Simulation summary

Task: estimate the r2SCAN meta-GGA result for a C interstitial defect neighboring substitutional Te (C(i)–Te(Si)) in diamond cubic Si (space group Fd-3m, No. 227) (charge +2, C1 symmetry, local vibrational mode: the 3rd highest of 5, mostly of atoms other than the defect's C).
Answer: fraction of the mode's kinetic energy on a Si atom 1.80 Å from the defect's C atom 0.02

Task: estimate the r2SCAN meta-GGA result for a H interstitial defect neighboring In on the Hf site (H(i)–In(Hf)) in monoclinic HfO2 (charge 0, C1 symmetry, local vibrational mode: the 2nd highest of 2, a bend or wag of H across its bond to O).
Answer: KE(defect H)/KE(mode) 0.90 and fraction of the mode's kinetic energy on one O atom 0.97 Å from the defect H atom 0.06